Calculated properties

| crystal | space group | functional | volume per atom [Å³/atom] |
|---|---|---|---|
| V₆PtAl | Pm3̄ | MACE-MPA-0 (machine-learned potential) | 14 |
| Ti₄AlSiC₂ | P6̄m2 | PBEsol | 13 |
| Pt2RhCoAl4 | Cmmm | SevenNet-l3i5 (machine-learned potential) | 14 |
| TiRuNi3Co3 | Amm2 | MACE-MPA-0 (machine-learned potential) | 12 |